Computed values

carbon-doped oxide (SiCOH) with one CH3 per Si (amorphous Si22C22O33H66 model), one NH3 molecule, min.-energy site, 1 cell, d(center–nearest atom) = 1.94 Å in pristine glass, min. contact d(H···H) = 2.29 Å; r²SCAN on r²SCAN+rVV10 geometries (remark: not checked against measurements; the glass is a bond-switching model); solution energy (from the free gas, negative if bound): -0.18 eV
AlMo3 in Pm-3n, No. 223, F_i defect, most stable configuration, F chemical potential from HF (reactant) and H2 (product); r²SCAN+rVV10 on rescaled r²SCAN geometries (remark: not checked against measurements); solution energy (without zero-point energy): 3.84 eV; solution energy (with zero-point energy from r2SCAN): 3.81 eV